Simulation summary

tetragonal Ca2SeF2 in I4/mmm; HSE; average volume per atom 17.7 Å³/atom
orthorhombic WZrSi2 in Imm2; r2SCAN+D3(BJ)-ATM+SOC; average volume per atom 16.4 Å³/atom
cubic ZrCoAs in F-43m, -1.2% (001) biaxial strain; SCAN0; average volume per atom 15.5 Å³/atom
orthorhombic HfTi2Ga in Pmmm; rev-vdW-DF2; average volume per atom 17.5 Å³/atom
tetragonal La3ZnN in P4/mmm; DFT-LDA; average volume per atom 23.3 Å³/atom
orthorhombic SrZn2Al2 in Fmmm; AM05; average volume per atom 20.0 Å³/atom
tetragonal Mg2KGaS4 in I-42m; r2SCAN+rVV10+SOC; average volume per atom 22.7 Å³/atom
trigonal TaMoSe2Te2 in P3m1, -0.8% (0001) biaxial strain; r2SCAN+rVV10; average volume per atom 23.7 Å³/atom